According to r2SCAN+rVV10, a freestanding (100)-oriented tetragonal Hf0.5Zr0.5O2 (P42/nmc) thin film with a thickness of 8 cation layers (Miller indices referred to a 3.6 × 3.6 × 5.2 Å cell, alternating Hf and Zr planes, 3 O adsorbed as peroxide per 37 Å² cell on each surface) (remark: not checked against measurements) has an energy of the parent bulk crystal relative to the bulk monoclinic (P21/c) phase of 94.5 meV per cation.